dissociation of adsorbed C2H6 into 2 adsorbed CH3 on Mo(110) was studied in harmonic transition-state theory on RPBE//rev-vdW-DF2 (remark: only an estimate, as no saddle converged), where its log10 of the reverse rate constant in s⁻¹ at 300 °C, per site at unit coverages equals -6.7 and its reactive sticking coefficient at 300 °C (log10) equals -20.2. the reaction H2O* + O* → 2 OH* on Si-terminated PtSi(011) (axes b < a < c) was studied in harmonic transition-state theory on r2SCAN+rVV10//rev-vdW-DF2 (remark: the same calculation in rev-vdW-DF2 missed its lab check on barriers), where its log10 of the reverse rate constant in s⁻¹ at 300 °C, per site at unit coverages equals -8.2. Within harmonic transition-state theory on RPBE//rev-vdW-DF2, the dissociation of adsorbed SiF3I into adsorbed SiF2I and adsorbed F on the Ru/Si-terminated (110) surface of CsCl-type RuSi (remark: only an estimate, as no saddle converged) is found to have a log10 of the reverse rate constant in s⁻¹ at 300 °C, per site at unit coverages of -6.5 and a reactive sticking coefficient at 300 °C (log10) of -19.7. the reaction Al(C2H5)2* + TiF4* → Al(C2H5)2F* + TiF3* on Al-terminated γ-TiAl(110) was studied in harmonic transition-state theory on RPBE//rev-vdW-DF2 (remark: may include the slab's own magnetism; a reactant or product has no intact minimum), where its log10 of the reverse rate constant in s⁻¹ at 300 °C, per site at unit coverages equals 11.3.